crystal	symmetry	system	theory	remark	result
Sn₂Ge₁₃Si	P3m1, #156	neutral Sn(Ge) defect (site 9 of 13), 48-atom supercell	GFN1-xTB (tight binding)	-	calculated gap between filled and empty levels 0.000 eV
Cd₂OS	P3m1, #156	neutral V(Cd) defect (next to 1 O), 36-atom supercell	r²SCAN+D4	-	calculated gap between filled and empty levels 0.000 eV
Au₃SnP₇	P2₁/m, #11	Al(Sn) defect, site fraction 1/4	r²SCAN+rVV10	-	calculated gap between filled and empty levels 0.000 eV
CdHgSe₂	P1, #1	Al(Hg) defect (site 1 of 2), site fraction 1/8	optB88-vdW	-	calculated gap between filled and empty levels 0.000 eV
Ni₆V₆O₂₀Cl	C2, #5	-	r²SCAN+rVV10	doubtful: the cell's symmetry or starting geometry may have kept it from a lower structure	calculated gap between filled and empty levels 0.000 eV
SiSe2	P21/c	Cr substituting for Si (site 1 of 2), 1 in 8	rev-vdW-DF2	-	calculated gap between filled and empty levels 0.324 eV
CaMgTi2O6	R3	Cu substituting for Mg, 1 in 4	HSE	-	calculated gap between filled and empty levels 2.907 eV; net spin moment of the cell 1 μB; largest spin moment on one atom 0.799 μB
La₃NiInSbS₆	P1, #1	distant pair	HSE	-	calculated gap between filled and empty levels 0.895 eV
PbCl2-type calcium difluoride	-	neutral Nᵢ defect, 48-atom supercell	DD-r²SCANH	-	calculated gap between filled and empty levels 6.630 eV; net spin moment of the cell 1 μB; largest spin moment on one atom 0.525 μB
In₅P₂As₂Sb	Cm, #8	Sn(In) defect (next to 2 As and 2 P), site fraction 1/15	HSE	-	calculated gap between filled and empty levels 0.000 eV
rock-salt CdS	Fm-3m	Gd substituting for Cd, 1 in 16	GGA-PBEsol	-	calculated gap between filled and empty levels 0.000 eV
In₂BAs₃	P3m1, #156	Ga(In) defect (site 4 of 4), site fraction 1/16	DFT-LDA	-	calculated gap between filled and empty levels 0.000 eV